Computed values

Q: What does HSE06 hybrid DFT give for Mo2RhC in No. 194?
A: The DOS near EF (about ±0.2 eV) is 0.569 states/eV per atom.

In the lab, unstrained BeO (bromellite, P63mc) shows a highest zone-centre phonon of 1097 cm⁻¹ (Raman).
Q: What does DFT (PBEsol) give for BeO in No. 87 ((001) plane strained biaxially by +1.5%) (remark: without LO-TO splitting)?
A: The highest phonon wavenumber at q = 0 (without LO–TO splitting) is 1009 cm^-1.

Task: estimate the r²SCAN+D3(BJ) result for Au2AsPSe8 in No. 1.
Answer: calculated band gap 1.03 eV

Task: estimate the SOGGA result for GaAlBiSb in No. 9 (applied [001]–[010] shear of +4.5%) (remark: without LO-TO splitting).
Answer: highest phonon wavenumber at q = 0 (without LO–TO splitting) 310 cm^-1

Q: What does LC-ωPBE+SOC give for trigonal silver dicyanamide (AgC2N3) (+3% [1-100] uniaxial strain)?
A: The calculated Eg^dir is 9.700 eV.

Q: What does PET-OMat-S (machine-learned potential) give for LaPdCu2 in No. 160?
A: The lowest zone-center optical phonon frequency (negative if imaginary) is 75.87 cm^-1.

Q: What does DFT (PBEsol) give for LiLuC2O6 in No. 148 (+0.8% [0001] uniaxial strain)?
A: The lowest zone-center optical phonon frequency (negative if imaginary) is 93.06 cm^-1, the relative permittivity εr (electronic contribution, averaged over directions) is 3.057, the long-wavelength refractive index n∞ averaged over polarisation directions is 1.748 and the optical anisotropy Δn (ne − no) is -0.237.

Task: estimate the r²SCAN+SOC result for La3SeS2 in No. 164.
Answer: cell volume per atom 26.5 A^3/atom